Computed values

DFT-r2SCAN predicts that interstitial Cr in B-Nb2O5 (C2/c) has a chromium Bader net charge at a total defect charge of +6 of 2.28 e, a chromium Bader net charge at a total defect charge of +5 of 2.19 e, a chromium Bader net charge at a total defect charge of +4 of 2.06 e, a chromium Bader net charge at a total defect charge of +3 of 1.86 e, a chromium Bader net charge at a total defect charge of +2 of 1.80 e and a chromium Bader net charge at a total defect charge of +1 of 1.74 e.